DFT results

With TM, we obtain for Zr6Cr3NiIr2 (Cmmm) a density of states within about 0.4 eV of the Fermi level of 0.783 states/eV per atom, a spin polarisation near the Fermi level of -42.43 % and a largest spin moment on one atom of 1.546 μB.
With r2SCAN+D3(BJ), we obtain for Ta3S2 (I4/mmm) a density of 11.88 g/cm³, a mean distance to the nearest neighbour of 2.569 Å, a lattice constant a of 3.305 Å, a lattice constant c of 15.53 Å and a mean distance from the Ta site to its first shell of neighbours of 2.894 Å.
Calculations on K2NaI3 (Immm) with PET-OMat-S (machine-learned potential) yield a shear modulus (Hill average) of 6.00 GPa, a Young's modulus (Hill average) of 15.31 GPa, a Poisson's ratio (Hill average) of 0.276, a longitudinal speed of sound in a polycrystal of 2.486 km/s, a transverse speed of sound in a polycrystal of 1.383 km/s and an elastic Debye temperature of 131.4 K.
With PBEsol, we obtain for Li2LaScTe4 (P2/m) (remark: doubtful) a mean electronic relative permittivity of 9.943 and a long-wavelength refractive index (mean over directions) of 3.153.